Computed values

compound	space group	case	method	remark	result
ZnCdMg<sub>2</sub>O<sub>4</sub>	Cmmm	-	PBEsol+U	doubtful	directional harmonic mean hole mass ⟨1/m<sub>h</sub>*⟩⁻¹ 0.664 m₀
CoHfGe	P-62m	-	DFT (r2SCAN)	-	mean atomic volume 15.2 Å3/atom
AlMo<sub>6</sub>Ti	C2/m	-	AM05	-	electronic DOS in a window of about ±0.4 eV centered on the Fermi energy 0.729 states/eV per atom
SnSrLi<sub>2</sub>Se<sub>4</sub>	I-42m	magnesium replacing lithium (MgLi), 1 out of 8	hybrid DFT (HSE06)	-	calculated max. energy gap near E<sub>F</sub> 2.440 eV; calculated ε(lowest unoccupied) − ε(highest occupied) 0.000 eV
Fe<sub>2</sub>BaSe<sub>4</sub>	I4/m	(100) surface plane, 7.7-Å-thick slab	DFT (PBEsol)	doubtful: the cells may be in different spin or electronic states, so their differences needn't come from the stated change	work function Φ 4.46 eV
ordered In<sub>0.5</sub>Al<sub>0.5</sub>As	P3m1	(11-20) surface plane, 12.4-Å-thick slab	DFT (r2SCAN)	-	ionization potential 5.31 eV
LaSeO3F	P-1	-	DFT (PBEsol)	-	bulk modulus 38 GPa
SnGeSi4	P3m1	Mg substituting for Sn (next to 1 Ge and 3 Si), 1 in 6	DFT (PBEsol)	-	calculated ε(lowest unoccupied) − ε(highest occupied) 0.000 eV
VZr<sub>2</sub>Te<sub>4</sub>	C2/m	-	BEEF-vdW	-	electronic DOS in a window of about ±0.2 eV centered on the Fermi energy 0.502 states/eV per atom; DOS spin polarization near E<sub>F</sub> 6.39 %; highest spin magnetic moment among all atomic sites 2.219 Bohr magnetons
ZnRhSr	Pnma	-	DFT (PBEsol)	-	electronic DOS in a window of about ±0.4 eV centered on the Fermi energy 0.483 states/eV per atom; Voigt–Reuss–Hill shear modulus 29.01 GPa; Hill Young's modulus E<sub>H</sub> 76.75 GPa; ν<sub>VRH</sub> 0.323; polycrystalline longitudinal sound velocity 4.002 km/s; transverse sound velocity v<sub>t</sub> of the polycrystalline aggregate 2.047 km/s
BaPdAgZn	R3m	(11-20) surface, 6.7 Å film	hybrid DFT (HSE06)	-	electronic DOS in a window of about ±0.2 eV centered on the Fermi energy 0.315 states/eV per atom
CrMoCN	P3m1	(11-20) surface, 4.2 Å film	DFT (r2SCAN)	-	work function Φ 4.19 eV